According to r²SCAN, BaMo2Se3W [#11] has a formation energy of -0.89 eV/atom.

According to GGA-PBEsol, Ga2NTa4 (100) [#55] (10.8 Å slab) has a work function of 4.43 eV.

At the OFR2 level, the point defect Bi(As) in AsCa2Rh2 [#2] (1 out of 6) (remark: doubtful: it includes the strain energy of another functional's geometry) shows a substitution energy of 1.08 eV.

According to HSE12s, scheelite-type lithium scandium tetrafluoride (001) (7.5 Å slab) has a calculated band gap of 9.21 eV.

At the DFT-LDA level, a (010) film of AuAsTe (about 8 Å thick (on the ordered crystal's own axes)) shows a work function of 4.56 eV.

At the r²SCAN level, the neutral point defect V(W) (next to 4 Ti and 4 W) in TaTiW2 [#164] (36 atoms/cell) shows a density of states within about 0.4 eV of the Fermi level of 1.023 states/eV per atom.

According to r²SCAN, a neutral N vacancy in In4NP3 [Amm2] (32-atom cell) has a mean outward shift of the defect site's first shell of neighbours of 0.191 Å and a largest shift of a host atom of 0.507 Å.

According to SOGGA, the neutral point defect V(Ga) (8-fold site) in Ga4PdSc5 [#123] (relative to the pure elements, supercell of 40 atoms) (remark: doubtful: it includes the strain energy of another functional's geometry) has a formation energy of 1.61 eV.

According to r²SCAN+rVV10, Mg4SSe3TeZn [#1] has an energy of mixing from Mg4ZnSSe4 and Mg4ZnSTe4 in the P1 structure of 15.42 meV/atom.

At the MVS level, the point defect Se(P) in BCs3P2 [#15] (1 out of 8) shows a calculated widest gap near the Fermi level of 2.221 eV and a calculated gap between filled and empty levels of 0.000 eV.

According to MS-PBEl, Pt5Se4 [P21/c] (remark: doubtful: it includes the strain energy of another functional's geometry) has a formation energy of -0.26 eV/atom. When Pt5Se4 (P21/c) is measured, the formation enthalpy is -241.67 kJ/mol.

According to HISS+SOC, AlPt2Ti (110) [#123] (4.0 Å slab) (remark: doubtful: it includes the strain energy of another functional's geometry) has a surface energy of 2.00 J/m2.

According to OFR2, the point defect C(O) in tetragonal tin monoxide (1 out of 16) (remark: doubtful: the average over energy may be far from the value at the Fermi level itself, and can even change the other way) has a density of states within about 0.4 eV of the Fermi level of 0.116 states/eV per atom.

According to GW (G₀W₀@HSE06), the point defect P(O) (site 3 of 4) in AlLa3O6 [#36] (1 out of 24) has a calculated gap between filled and empty levels of 2.564 eV.

According to HSE, Al3CoSn2Zr3 (10-10) [#189] (6.0 Å slab) has a calculated band gap of 0.00 eV.

At the BEEF-vdW level, HfNbTe6Ti [#8] shows a calculated band gap of 0.00 eV.

According to GGA-PBEsol, CsRbNaAs [P63mc] has a calculated band gap of 0.27 eV.

At the r²SCAN level, Rh25Zr2 [#139] (intermediate pair configuration) (remark: doubtful) shows an interaction energy of the pair (negative for attraction) of 0.020 eV.

According to r²SCAN0, Mg2Zn5CdSe8 [P1] (close pair) (remark: doubtful: it includes the strain energy of another functional's geometry) has an interaction energy of the pair (negative for attraction) of -0.053 eV.

At the r²SCAN level, the neutral point defect V(La) in Ag4Ga3InLa2 [#115] (30 atoms/cell) shows a mean outward shift of the defect site's first shell of neighbours of -0.005 Å and a largest shift of a host atom of 0.109 Å.

At the r²SCAN+SOC level, the point defect Sn(Sb) in SbTe5 [#10] (1 out of 4) (remark: doubtful: it includes the strain energy of another functional's geometry) shows a substitution energy of -0.30 eV.

At the MACE-MPA-0 (machine-learned potential) level, Mg2ScCu [P4mm] shows a formation energy of -0.12 eV/atom.

At the vdW-DF2 level, the (100) surface of RhNi3 [I4/mmm] (5.3 Å film) shows a density of states within about 0.2 eV of the Fermi level of 1.736 states/eV per atom, a spin polarisation near the Fermi level of -34.42 % and a largest spin moment on one atom of 0.746 μB.

According to v2-sregTM, the point defect Ag(Cu) in Al4CuTi [#139] (1 out of 4) has a density of states within about 0.4 eV of the Fermi level of 0.785 states/eV per atom.